Simulation summary

gas-phase reaction As(OEt)3 → As(OEt)2 + OEt | a collision-limit estimate on CCSD(T)//PBE0-D3(BJ) (remark: not checked against measurements) | log10(k∞,max/s⁻¹) at 200 °C -16.1 | log10(k∞,max/s⁻¹) at 300 °C -9.7 | log10(k∞,max/s⁻¹) at 400 °C -5.2
gas-phase reaction Ir(allyl)(CO)3 → Ir(allyl)(CO)2 + CO | a collision-limit estimate on ωB97M(2)//PBE0-D3(BJ) (remark: not checked against measurements) | log10(k∞,max/s⁻¹) at 200 °C 9.5 | log10(k∞,max/s⁻¹) at 300 °C 11.0 | log10(k∞,max/s⁻¹) at 400 °C 12.0
gas-phase reaction TaCl3(NMe2)2 → TaCl3(NMe2) + NMe2 | a collision-limit estimate on ωB97M(2)//PBE0-D3(BJ) (remark: not checked against measurements) | log10(k∞,max/s⁻¹) at 200 °C -14.0 | log10(k∞,max/s⁻¹) at 300 °C -8.1 | log10(k∞,max/s⁻¹) at 400 °C -4.0
the gas-phase reaction GaCl2(OSiMe3) → GaCl2 + OSiMe3 | a collision-limit estimate on r2SCAN-D4//PBE0-D3(BJ) (remark: not checked against measurements) | log10(k∞,max/s⁻¹) at 200 °C -25.3 | log10(k∞,max/s⁻¹) at 300 °C -17.5 | log10(k∞,max/s⁻¹) at 400 °C -11.9
gas-phase reaction LaCp2F → LaCp2 + F | a collision-limit estimate on ωB97M-V//PBE0-D3(BJ) (remark: not checked against measurements) | log10(k∞,max/s⁻¹) at 200 °C -57.5 | log10(k∞,max/s⁻¹) at 300 °C -44.7 | log10(k∞,max/s⁻¹) at 400 °C -35.7
the gas-phase reaction Zr(NMe2)3(hfac) → Zr(NMe2)3 + hfac, hfac: hexafluoroacetylacetonato | a collision-limit estimate on PBE0-D3(BJ) (remark: not checked against measurements) | log10(k∞,max/s⁻¹) at 200 °C -36.3 | log10(k∞,max/s⁻¹) at 300 °C -26.2 | log10(k∞,max/s⁻¹) at 400 °C -19.2
the gas-phase reaction IrBr → Ir + Br | a collision-limit estimate on CCSD(T)//PBE0-D3(BJ) (remark: not checked against measurements; spin-orbit coupling is treated only roughly) | log10(k∞,max/s⁻¹) at 200 °C -15.4 | log10(k∞,max/s⁻¹) at 300 °C -10.1 | log10(k∞,max/s⁻¹) at 400 °C -6.4
gas-phase reaction Mn(allyl)2 → Mn(allyl) + allyl | a collision-limit estimate on PBE0-D3(BJ) (remark: not checked against measurements; a ground state's spin is unsure) | log10(k∞,max/s⁻¹) at 200 °C -2.6 | log10(k∞,max/s⁻¹) at 300 °C 1.4 | log10(k∞,max/s⁻¹) at 400 °C 4.1
gas-phase reaction AsH2(hmds) → AsH2 + hmds, hmds: bis(trimethylsilyl)amido | a collision-limit estimate on ωB97M-V//PBE0-D3(BJ) (remark: not checked against measurements) | log10(k∞,max/s⁻¹) at 200 °C -11.7 | log10(k∞,max/s⁻¹) at 300 °C -6.3 | log10(k∞,max/s⁻¹) at 400 °C -2.5
the gas-phase reaction GaMe2(nPr) → GaMe2 + nPr | a collision-limit estimate on PBE0-D3(BJ) (remark: not checked against measurements) | log10(k∞,max/s⁻¹) at 200 °C -12.4 | log10(k∞,max/s⁻¹) at 300 °C -6.9 | log10(k∞,max/s⁻¹) at 400 °C -3.0
gas-phase reaction Sn(dmamp)2 → Sn(dmamp) + dmamp, dmamp: 1-dimethylamino-2-methyl-2-propoxo | a collision-limit estimate on ωB97M-V//PBE0-D3(BJ) (remark: not checked against measurements) | log10(k∞,max/s⁻¹) at 200 °C -21.9 | log10(k∞,max/s⁻¹) at 300 °C -14.3 | log10(k∞,max/s⁻¹) at 400 °C -8.9
gas-phase reaction Zr(OMe)3(SH) → Zr(OMe)3 + SH | a collision-limit estimate on ωB97M-V//PBE0-D3(BJ) (remark: not checked against measurements) | log10(k∞,max/s⁻¹) at 200 °C -23.9 | log10(k∞,max/s⁻¹) at 300 °C -16.6 | log10(k∞,max/s⁻¹) at 400 °C -11.4